First-principles data

a-SiO2 with an OH site density of 4.1 sites/nm², MoO2Cl2 adsorbed on a full inhibitor layer of (dimethylamino)trimethylsilane (bound by SiMe3(NMe2) + H* → SiC3H9* + C2H7N; 2.8 per nm²), less one molecule per cell,, slab cell with a surface area of 1.45 nm² by transition-state theory on optB88-vdW//r2SCAN+rVV10 (remark: not checked against measurements; one patch of a glass that a learned potential made; the slab has a lower form; with estimated vibrations) → base-10 logarithm of the rate constant for desorption of the intact molecule in s⁻¹ at 250 °C 12.1